Simulation summary

Ga2SSe2 (P3m1), under 3 GPa by PBE+D3 → computed E_gap 0.00 eV